First-principles data

Calculations on Fe substituting for La in A-type lanthanum oxide with r²SCAN with HSE06 band edges (remark: less sure for a partly filled d or f shell; r2SCAN misplaces the host's 4f levels; a charge may not be stable; the host's gap may be too narrow; this method missed its lab check) yield a transition level ε(3-/2-) measured from the VBM of 5.02 eV and a transition level ε(3-/2-) measured down from the CBM of 0.26 eV.
With G0W0@ωB97X-D3(BJ)//ωB97X-D3(BJ), we obtain for gaseous GeH3(hmds) (name: (bis(trimethylsilyl)amino)germane) a binding energy of the occupied level numbered 7 from the HOMO, degenerate sets counted once of 12.4 eV, a binding energy of the occupied level numbered 8 from the HOMO, degenerate sets counted once of 12.4 eV, a binding energy of the occupied level numbered 9 from the HOMO, degenerate sets counted once of 13.4 eV, a binding energy of the occupied level numbered 10 from the HOMO, degenerate sets counted once of 13.8 eV, a binding energy of the occupied level numbered 11 from the HOMO, degenerate sets counted once of 14.2 eV and a binding energy of the occupied level numbered 12 from the HOMO, degenerate sets counted once of 14.6 eV.
With PBEsol, we obtain for (Al, Nb) co-doped SrZrO3 perovskite (1 Al and 1 Nb on Zr sites per 8 f.u.) (most stable configuration found, fully relaxed (zero stress), space group P-1, a ≤ b ≤ c in pseudocubic setting, single domain, clamped, 0 K) (remark: the same calculation in r2SCAN+rVV10 missed its lab check) a lowest principal static dielectric constant of 37.2, an intermediate principal static relative permittivity of 38.7 and a largest eigenvalue of the static dielectric tensor of 89.7.
Calculations on a single Fe adatom at a B step (with a triangular microfacet) of Rh(111) with PBEsol yield a nearest-neighbour distance to Rh at the foot of the step of 2.40 angstrom, a Bader partial charge at the base of the step of 0.52 e and a Hirshfeld spin moment, absolute value, at the step's foot of 3.28 μ_B.
With r²SCAN, we obtain for the Σ3 symmetric tilt grain boundary in fcc Ir with boundary plane (112) and tilt axis [1-10] (loaded along the interface normal at 0 K with lateral lattice parameters held, 32-site bicrystal, 2.7 Å narrowest in-plane repeat, 13 Å between GBs, 450 eV cutoff, strain with respect to the clean bicrystal's length) (remark: not fully relaxed) a distance from the center of the largest void to the nearest nucleus at 21% strain of 3.5 angstrom and a largest lateral slip between neighbouring atoms at 21% strain of 4.4 angstrom.
Calculations on the cleavage of the Ga–As bond by HF in water for the Ga(OH)2(H2O)-AsH2 cluster model of GaAs (4 additional explicit water molecules, 1 M etchant, pathway in which the metal first binds the incoming group) with LC-ωPBE-D3(BJ)/SMD//B3LYP-D4 (remark: this method missed its lab check; the change with temperature is unreliable; the metal has fewer neighbors than in many solids, so may react far more easily than its film; the metal may hold too few waters; ωB97M-V's barriers on metals are below measured ones) yield a common logarithm of the transition-state theory (TST) rate per bond per second in 1 molar etchant at 80 °C of 3.2.
With r²SCAN, we obtain for Cr substituting for Sn in cassiterite (tin dioxide) (lowest-energy configuration for each charge state) (remark: the supercell may bias an open shell's anisotropy; not checked against measurements) a lowest principal elastic dipole moment at charge 0 (positive sign: defect expands the lattice) of -11.9 eV, a P2 (q = 0), elastic dipole tensor eigenvalue with P1 ≤ P2 ≤ P3 (positive for expansion) of -10.7 eV and a largest principal value of the elastic dipole tensor in charge state 0 (positive for lattice expansion) of -8.9 eV.
Calculations on Ga on Si's site at the Si core of the Lomer edge dislocation in SiC (space group F-43m) (Burgers vector 1/2⟨110⟩, line along ⟨110⟩, glide plane (001), core structure: 5/7 ring, one defect per 12.3 Å of line) with r²SCAN (remark: not checked against measurements; the crystal between the cell's cores is strongly sheared) yield an ε(0/-1) − E_VBM in the bulk of 0.17 eV.
With optB86b-vdW on r²SCAN geometries, we obtain for Mg migration by the vacancy mechanism in NbB2 (space group P6/mmm) (on Nb's site, paired with a vacancy of Nb) (remark: the same calculation in r2SCAN missed its lab check) a Q at fixed vacancy concentration of 6.16 eV.
With PBEsol molecular dynamics, we obtain for one impact of a neutral 25 eV Ne atom on (100) surface of silicon, initially bare with p(2×2) buckled dimers, after addition of 13.5 fluorine atoms per square nanometer (θ = 0°, impact point 0.1 Å from the uppermost Si atom, impact parameters 1.30 Å and 1.50 Å to two F atoms at +0.8 Å and +0.6 Å relative to the top, Ts = 0 K) (remark: not checked against measurements; one trajectory, not a mean) a broken-bond count in the slab among the atoms that remain, after relaxation of 0.00 and a post-relaxation number of new bonds between the remaining slab atoms of 1.
Calculations on carbon at the coincidence-lattice interface between the (001) faces of W and TiN (0.80 nm² of interface per solute atom, surface cell ratio 8:9, relative rotation 45°, residual TiN strain -0.2% / -0.2%) with RPBE (remark: not checked against measurements; an idealized interface, with no sites tried inside the TiN) yield a solute trapping energy at the most stable trap site relative to an interstitial site in bulk W, negative if trapped of -2.45 eV.
With rev-vdW-DF2 on r²SCAN+rVV10 geometries, we obtain for one He atom on free-standing monolayer h-BN with a 16-atom hole (four rings, fused as in pyrene) whose 10 rim atoms each carry one H (relaxed defect asymmetric between its two sides, one designated the upper) (remark: r2SCAN+rVV10 missed its lab check on the few such cases measured) a signed depth of the upper-side physisorption well (negative if bound) of -0.021 eV.